{"formula": "BaS6Ta4", "sg": "P4/mmm, No. 123", "xc": "LDA", "calculated band gap [eV]": 0.0}
{"formula": "Nb5Ru", "sg": "P4/mmm", "case": "-2% biaxial strain in the (001) plane", "xc": "SCAN+rVV10", "calculated band gap [eV]": 0.0}